DFT results

Task: estimate the DFT (r2SCAN) result for the SnZn2SiAs4 (001) surface (I-4) (terminated by half a layer of As, with ZnSi beneath, from the bulk band edges).
Answer: IP 5.4 eV

Q: What does DFT (r2SCAN) give for the (001) surface of Na2CrO4·4H2O (P21/c) (ending in half a plane of Na over H, O, O, H, NaOH, O2H2, OH, H, H, 2 O, Cr, Cr, 2 O, H, H, OH, O2H2, NaOH, H, O, O, H, 2 Na and H, from the bulk band edges)?
A: The IP is 6.6 eV.

Task: estimate the hybrid DFT (HSE06) result for the Cu4Gd4Rb2S9 (001) surface (C2/m) (Cu-terminated, with S beneath, from the bulk band edges).
Answer: IP 5.3 eV

Q: What does hybrid DFT (HSE06) give for the Y2CaSe2S2 (111) surface (P2/m) (S-terminated, with CaY2Se2 beneath, from the bulk band edges)?
A: The IP is 5.8 eV.